Calculated properties

We ran optB88-vdW//r²SCAN+rVV10 on the reaction O-H* + InMe3 → O-InMe2* + CH4 (InMe3 = trimethylindium) at a full inhibitor layer of aniline (bound by aniline + OH* → C6H6N* + H2O; 4.5 per nm²), less one molecule per cell, on amorphous Al₂O₃ surface bearing 7.2 OH groups per nm² (1.11 nm² supercell) (remark: not checked against measurements; one patch of a glass that a learned potential made; the slab has a lower form) and found that its ETS relative to the separated reactants is 0.17 eV, its transition-state energy relative to the adsorbed state is 1.40 eV, its ΔETS = ETS(with inhibitor) − ETS(without inhibitor), best site on each surface is 1.05 eV, its reaction energy to the adsorbed products, relative to the separated reactants is -1.34 eV and its ΔE, separated reactants → separated products is -1.60 eV. When the reaction [C8H17S]* + HfCp(NMe2)3 → NMe2* + [C8H17S]Hf(C5H5)(NMe2)2 (HfCp(NMe2)3 = (cyclopentadienyl)tris(dimethylamido)hafnium) at a full inhibitor layer of 1-octanethiol (bound by OctSH + OH* → C8H17S* + H2O; 4.2 per nm²), less one molecule per cell, on amorphous HfO2 with 6.7 OH per nm² (1.19 nm² cell) is calculated with HSE06-D3(BJ)//r²SCAN+rVV10 (remark: not checked against measurements; from a constrained structure, not a true saddle; one patch of a glass that a learned potential made), the ETS relative to the separated reactants is 0.46 eV and the transition-state energy relative to the adsorbed state is 1.33 eV.